First-principles data

the Bethe-Salpeter equation (on r2SCAN's bands) run on Na2MgSc2S5 (space group R3m), gap: HSE06 finished: binding energy of the lowest singlet exciton by the Bethe-Salpeter equation = 0.319 eV, height of the lowest singlet exciton above the lowest triplet = 1.2 meV
r2SCAN+rVV10 run on BiThTe₂ (space group P3̄m1, trigonal) finished: density = 7.38 g/cm³, cohesive energy = 4.46 eV/atom, states at Fermi level = 0.228 per eV per atom
r2SCAN+rVV10 run on AgIn₂Te₄ (space group I4̄, tetragonal) finished: density = 6.02 g/cm³, energy above competing phases = 64 meV/atom, cohesive energy = 2.92 eV/atom, states at Fermi level = 0.62 per eV per atom
r2SCAN+rVV10 run on RhTeCl (space group C2/m, monoclinic) finished: exfoliation energy = 19.0 meV/Å², depth of a free layer's highest filled level below the vacuum's = 5.77 eV, net moment of a free layer = 0 μB per nm², theoretical excess of a free layer's least direct gap over its band gap = 0.00 eV, theoretical excess of a free layer's band gap over the crystal's = 0.49 eV